Computed values

- hafnium germanate in P-4m2, tetragonal, on the lattice of HfTiO4: DFT-PBE (remark: without LO-TO splitting) maximum zone-center phonon frequency (no LO-TO splitting) 693 cm^-1